DFT results

formula  system  method  remark  intrinsic-atomic-orbital (IAO) charge of Zr (ground state) [e]
o-phase Hf$_{0.5}$Zr$_{0.5}$O$_{2}$(100) on an amorphous SiO$_{2}$ layer  Zr atom (bonded to 1 H at 2.05 Å and 6 O at 2.05 to 2.42 Å; bonded to the added H; 1.4 Å into the orthorhombic Hf0.5Zr0.5O2 from the interface) at an O vacancy with added H (charge +1; 0.4 Å into the orthorhombic Hf0.5Zr0.5O2 from the interface) in a stack  DFT-HSE06  one small model of the interface; the alloy is an ordered stand-in; includes a wider rearrangement of the stack  1.61